Relaxed structures from a DFT study of interstitial Cr in Ga3AlP4 (P-43m)

They can include metastable forms and reference structures, such as a clean host or a free molecule. Learned potentials proposed many of the starting structures, and made any amorphous part.

A periodic cell (Al6CrGa18P24, charge +6), relaxed in DD-RSH-CAM:
49
Lattice="-5.4595 -5.4595 5.4595 -5.4595 5.4595 5.4595 -5.4595 0 -10.9189" pbc="T T T"
P -6.823 1.327 -6.843
Ga -8.179 -2.61 -5.46
Al -5.465 0.007 -5.455
Ga -8.183 2.611 -5.442
P -9.584 -4.143 -4.088
P -6.795 -1.361 -4.078
P -9.563 1.322 -4.083
Ga -10.831 2.799 -2.823
Ga -8.143 0.007 -2.727
Ga -2.754 -0.009 -2.748
Ga -11.001 -2.653 -2.642
Ga -5.342 2.668 -2.644
P -9.484 -1.393 -1.39
P -4.112 -1.344 -1.353
P -12.234 1.322 -1.361
P -6.825 1.385 -1.363
P -6.779 -4.074 -1.337
P -9.585 4.07 -1.315
Ga -8.15 -2.735 0.025
Cr -13.648 0.004 -0.024
Al -10.732 -0.019 0.009
Al -5.46 0.012 -0.006
Al -0.188 0 -0.021
Ga -8.153 2.724 0.009
P -9.565 -4.089 1.331
P -6.808 -1.353 1.365
P -1.43 -1.394 1.394
P -12.261 -1.349 1.369
P -9.514 1.384 1.399
P -4.091 1.385 1.367
P -6.837 4.137 1.355
Ga -5.563 2.666 2.638
Ga -5.463 -2.742 2.715
Ga -8.144 -0.001 2.726
Ga -2.772 0 2.721
Ga -10.898 2.73 2.722
Ga -13.627 -0.012 2.896
P -6.875 -4.072 4.054
P -4.126 -1.373 4.078
P -9.536 -1.324 4.102
P -6.822 1.374 4.128
P -4.139 4.107 4.101
Ga -8.206 -2.73 5.44
Al -10.906 -0.009 5.45
Al -5.451 0 5.439
Ga -8.218 2.729 5.418
P -6.792 -1.387 6.775
P -9.583 1.378 6.803
Ga -8.194 -0.012 8.022

A periodic cell (Al6CrGa18P24, charge +5, net moment 1 μB), relaxed in DD-RSH-CAM:
49
Lattice="-5.4595 -5.4595 5.4595 -5.4595 5.4595 5.4595 -5.4595 0 -10.9189" pbc="T T T"
P -6.787 1.321 -6.862
Ga -8.175 -2.551 -5.476
Al -5.445 0.013 -5.45
Ga -8.172 2.574 -5.472
P -9.54 -4.111 -4.121
P -6.782 -1.324 -4.084
P -9.562 1.318 -4.085
Ga -10.809 2.831 -2.85
Ga -5.45 -2.717 -2.747
Ga -8.14 0.012 -2.73
Ga -2.738 -0.001 -2.748
Ga -10.991 -2.635 -2.645
Ga -5.317 2.645 -2.636
P -6.779 -4.062 -1.353
P -9.483 -1.377 -1.386
P -14.99 -1.348 -1.352
P -4.096 -1.331 -1.379
P -12.267 1.354 -1.36
P -6.822 1.394 -1.368
P -9.571 4.081 -1.326
Ga -8.127 -2.724 0.024
Cr -13.635 0.028 -0.019
Al -10.743 0.002 0.003
Al -5.441 0.017 -0.016
Al -0.15 0.007 -0.029
Ga -8.152 2.731 0.012
P -9.536 -4.072 1.321
P -12.287 -1.346 1.331
P -6.794 -1.33 1.35
P -4.067 1.393 1.34
P -6.819 4.146 1.337
P -1.409 -1.378 1.36
P -9.513 1.399 1.386
Ga -5.565 2.644 2.603
Ga -5.437 -2.718 2.715
Ga -8.15 0 2.711
Ga -2.745 0.015 2.703
Ga -13.628 0.001 2.884
P -6.838 -4.062 4.041
P -9.53 -1.314 4.096
P -4.109 -1.322 4.056
P -6.813 1.389 4.112
Ga -8.192 -2.731 5.413
Al -10.902 0.009 5.445
Al -5.449 0.011 5.422
Ga -8.221 2.738 5.404
P -6.782 -1.38 6.761
P -9.568 1.396 6.785
Ga -8.177 0.003 8.008

A periodic cell (Al6CrGa18P24, charge +6, net moment 4 μB), relaxed in DD-RSH-CAM:
49
Lattice="-5.4595 -5.4595 5.4595 -5.4595 5.4595 5.4595 -5.4595 0 -10.9189" pbc="T T T"
P -6.802 1.32 -6.856
Ga -8.179 -2.579 -5.465
Al -5.457 -0.006 -5.454
Ga -8.186 2.568 -5.464
P -9.549 -4.122 -4.113
P -6.792 -1.336 -4.072
P -9.567 1.31 -4.075
Ga -10.823 2.808 -2.83
Ga -8.152 -0.002 -2.721
Ga -2.755 0.01 -2.745
Ga -10.993 -2.649 -2.644
Ga -5.346 2.652 -2.629
P -9.496 -1.385 -1.382
P -4.12 -1.355 -1.352
P -6.84 1.381 -1.356
P -15.005 -1.352 -1.344
P -12.279 1.342 -1.348
P -9.579 4.067 -1.314
Ga -8.141 -2.731 0.007
Cr -13.647 0.004 -0.006
Al -10.754 -0.008 0.003
Al -5.457 0.023 -0.006
Al -0.157 -0.011 0.003
Ga -8.168 2.719 0.019
P -9.561 -4.075 1.333
P -12.295 -1.353 1.342
P -6.812 -1.359 1.369
P -1.423 -1.397 1.381
P -9.523 1.374 1.401
P -4.088 1.381 1.359
P -6.844 4.136 1.361
Ga -5.571 2.652 2.627
Ga -5.452 -2.738 2.72
Ga -8.149 0.001 2.727
Ga -2.754 -0.007 2.714
Ga -10.908 2.726 2.715
Ga -13.654 -0.007 2.883
P -6.858 -4.088 4.074
P -9.543 -1.326 4.11
P -4.124 -1.343 4.073
P -12.257 1.374 4.111
P -6.817 1.374 4.133
Ga -8.195 -2.734 5.432
Al -5.455 -0.005 5.441
Ga -8.224 2.721 5.426
Al -10.913 0.004 5.453
P -6.795 -1.391 6.772
P -9.584 1.373 6.809
Ga -8.173 -0.005 8.025

A periodic cell (Al6CrGa18P24, charge -1, net moment 5 μB), relaxed in DD-RSH-CAM:
49
Lattice="-5.4595 -5.4595 5.4595 -5.4595 5.4595 5.4595 -5.4595 0 -10.9189" pbc="T T T"
P -6.812 1.331 -6.833
Ga -8.187 -2.672 -5.462
Al -5.448 0.001 -5.46
Ga -8.186 2.636 -5.462
P -9.616 -4.045 -4.052
P -6.803 -1.349 -4.092
P -9.561 1.33 -4.09
P -4.077 1.347 -4.104
Ga -10.865 2.785 -2.79
Ga -10.967 -2.672 -2.674
Ga -5.446 -2.721 -2.73
Ga -8.179 -0.006 -2.723
Ga -2.722 -0.009 -2.731
Ga -5.404 2.667 -2.679
P -6.8 -4.078 -1.356
P -9.539 -1.361 -1.35
P -4.094 -1.356 -1.363
P -12.216 1.415 -1.412
P -9.547 4.103 -1.355
P -6.82 1.347 -1.348
Ga -8.179 -2.733 0.009
Cr -13.642 0.002 -0.004
Al -10.863 0.013 0.006
Al -5.457 -0.01 -0.002
Al -0.05 0.013 -0.008
Ga -8.18 2.726 -0.003
P -1.374 -1.362 1.347
P -4.092 1.346 1.343
P -6.82 4.102 1.347
P -12.226 -1.426 1.39
P -6.82 -1.356 1.359
P -9.545 1.376 1.373
Ga -5.468 -2.721 2.725
Ga -8.19 -0.008 2.727
Ga -2.733 -0.007 2.719
Ga -5.508 2.667 2.673
Ga -13.632 0.016 2.777
P -6.827 -4.084 4.083
P -9.554 -1.356 4.109
P -4.111 -1.348 4.088
P -6.834 1.347 4.1
P -4.147 4.036 4.066
Ga -8.193 2.727 5.445
Ga -8.193 -2.733 5.456
Al -10.917 0.001 5.458
Al -5.466 0 5.457
P -6.826 -1.357 6.81
P -9.574 1.382 6.811
Ga -8.2 0.016 8.134
